Simulation summary

Compound  Space group  Functional  Result  experimental value
Ba<sub>2</sub>GaAsO  P2<sub>1</sub>/m  r2SCAN+rVV10  elastic modulus c<sub>11</sub> 73.0 GPa; elastic modulus c<sub>12</sub> 24.9 GPa; elastic modulus c<sub>13</sub> 30.0 GPa; elastic modulus c<sub>22</sub> 79.3 GPa; elastic modulus c<sub>23</sub> 42.2 GPa; elastic modulus c<sub>33</sub> 73.7 GPa  -
Ag<sub>5</sub>SbO<sub>4</sub>  C2/m  HSE06  computed bandgap energy 0.00 eV  -
TiF3  C2/c  r2SCAN+U  E above hull 0.0 meV per atom; ρ 3.15 g/cm^3  TiF3 (R-3c): density 2.98 g/cm³
LaGaSi<sub>2</sub>  P-3m1  r2SCAN  reflectance at a wavelength of 450 nm 51 %; reflectance at a wavelength of 550 nm 47 %; reflectance at a wavelength of 633 nm 50 %; reflectance at a wavelength of 650 nm 52 %  -
Sn<sub>2</sub>H<sub>3</sub>CPO<sub>3</sub>Cl<sub>2</sub>  P-1  r2SCAN+rVV10 shifted to the HSE06 gap  refractive index at 589 nm in a direction 11° from the a axis 1.92; index of refraction at 589 nm for light polarized 23° from the c-axis 1.97; n(589 nm) at 16° from the b axis 2.06  -
Cs<sub>2</sub>U<sub>3</sub>TaO<sub>12</sub>  C2/m  r2SCAN+U  volume per atom 18.5 Å3/atom  -
Zr<sub>10</sub>VBi<sub>5</sub>  I422  r2SCAN  ΔH<sub>f</sub> -0.40 eV/atom  -
CuAl2CrTi2S8  Cm  r2SCAN  shear modulus of elasticity 46.1 GPa; Young's modulus 119 GPa; lateral contraction ratio ν 0.29; ρ 3.45 g/cm^3; hydrostatic bulk modulus 95.5 GPa; universal elastic anisotropy (A<sub>U</sub>) 0.24  -
Sc<sub>5</sub>Sn<sub>3</sub>  P6<sub>3</sub>/mcm  r2SCAN  V<sub>zz</sub>(Sn) 12.0 ×10²¹ V/m²; η of the EFG at Sn 0.21  -
TiWO<sub>4</sub>  P2/m  r2SCAN+U  ratio of bulk to shear moduli (K/G) 2.42; v<sub>l</sub> 7.12 km/s; v<sub>t</sub> 3.67 km/s; average sound speed v<sub>avg</sub> 4.11 km/s; Debye temp. 550 K; minimum lattice contribution to the thermal conductivity 1.6 W m⁻¹ K⁻¹  -
Ti<sub>5</sub>Mn<sub>4</sub>In  P4/mmm  r2SCAN  net magnetization 0.21 Bohr magnetons per atom  -
Sc<sub>2</sub>Ru<sub>5</sub>AlSi<sub>2</sub>  P4/mbm  r2SCAN  reflectance at a wavelength of 450 nm 46 %; reflectance at a wavelength of 550 nm 46 %; reflectance at a wavelength of 633 nm 43 %; reflectance at a wavelength of 650 nm 43 %  -
Mg<sub>14</sub>CoFeO<sub>16</sub>  P4/mmm  r2SCAN+U  average Bader volume per Mg atom 4.5 Å³; average Bader volume per Co atom 8.8 Å³; average Bader volume per Fe atom 9.0 Å³; average Bader volume per O atom 13.7 Å³  -
SrYIn  Pnma  r2SCAN  shear modulus of elasticity 19.9 GPa; Young's modulus 50.4 GPa; lateral contraction ratio ν 0.26; ρ 4.69 g/cm^3; hydrostatic bulk modulus 34.9 GPa; universal elastic anisotropy (A<sub>U</sub>) 0.73  -
Sr<sub>4</sub>AlSi<sub>3</sub>  Pmm2  r2SCAN  V<sub>zz</sub>(Al) -0.66 ×10²¹ V/m²; η of the EFG at Al 0.56; absolute value of the nuclear quadrupole coupling constant of aluminum 2.33 MHz; maximum aluminum nuclear quadrupole resonance (NQR) frequency 0.664 MHz  -
Y<sub>6</sub>RhSe<sub>5</sub>  C2/m  r2SCAN  plasma energy ħω_p 1.89 eV; rms electron group velocity at E<sub>F</sub> 2.39 ×10⁵ m/s; resistivity–mean free path product (ρλ) 35.2 ×10⁻¹⁶ Ω m²; smallest intraband plasma frequency 1.57 eV; maximum plasma frequency 2.06 eV; resistivity scaling figure of merit ρλ for the best axis 29.9 ×10⁻¹⁶ Ω m²  -
FeNi<sub>14</sub>Ir  Amm2  r2SCAN  ρλ along the worst axis 12.8 ×10⁻¹⁶ Ω m²; current spin polarization 51 %  -
Tl<sub>2</sub>SeCl<sub>6</sub>  Fm-3m  r2SCAN+rVV10  V<sub>zz</sub>(Tl) 0.00 ×10²¹ V/m²; V<sub>zz</sub>(Se) 0.00 ×10²¹ V/m²; V<sub>zz</sub>(Cl) 19.8 ×10²¹ V/m²; η of the EFG at Cl 0.00; absolute value of the nuclear quadrupole coupling constant of chlorine 39.2 MHz; maximum chlorine nuclear quadrupole resonance (NQR) frequency 19.6 MHz  -
K<sub>3</sub>Hg<sub>2</sub>Cl<sub>2</sub>F<sub>5</sub>  I4/mmm  r2SCAN  E above hull 20 meV per atom; crystal binding energy relative to isolated atoms 2.95 eV/atom; ρ 4.53 g/cm^3; ΔE<sub>f</sub> with SOC -2.072 eV/atom  -
CoCr<sub>2</sub>Ti<sub>3</sub>(PO<sub>4</sub>)<sub>6</sub>  P1  r2SCAN+U  volume per atom 12.3 Å3/atom  -
Ni<sub>3</sub>CuSi<sub>6</sub>  R-3m  r2SCAN  reflectance at a wavelength of 450 nm 46 %; reflectance at a wavelength of 550 nm 48 %; reflectance at a wavelength of 633 nm 50 %; reflectance at a wavelength of 650 nm 50 %  -
Sr<sub>6</sub>Mn<sub>5</sub>O<sub>15</sub>  R32  r2SCAN+U shifted to the HSE06 gap  refractive index for 589 nm light polarised normal to the c axis 2.13; RI at 589 nm (along c) 2.34  -
RbCu<sub>3</sub>O<sub>2</sub>  P-3m1  r2SCAN  effective mass of holes in the a–b plane 0.78 mₑ; m<sub>h</sub>* along c 11 mₑ  -
AgZnAsS<sub>3</sub>  Cc  r2SCAN  electron mass 5° off the [10−1] direction 0.45 mₑ; conduction-band effective mass along b 0.59 mₑ; electron mass 5° off the [101] direction 1.3 mₑ  -